Simulation summary

According to r2SCAN+rVV10 shifted to the HSE06 gap, Se4 Te2 W3 (space group P-6m2) has a refractive index extrapolated to infinite wavelength of 3.56, an electronic dielectric constant of 12.7, a n(589 nm) of 4.11, a Δn(λ → ∞) of 0.751, a refractive-index anisotropy at 589 nm of 0.988 and a direct absorption onset at α = 1 μm⁻¹ of 1.64 eV.
According to DFT-r2SCAN, Ti5MnIr6 (space group P2/m) has a density of states at the Fermi energy of 0.65 per eV per atom.
According to DFT-HSE06, C10H12BN3O2 (space group Pc) has a calculated Eg of 4.0 eV.
According to r2SCAN+rVV10 shifted to the HSE06 gap, CHLiO2 (space group C2/c) has an index of refraction at 589 nm along a principal axis tilted 37° from a of 1.46, a n (E ∥ b, λ = 589 nm) of 1.47 and a refractive index at 589 nm at 47° to the c axis of 1.50.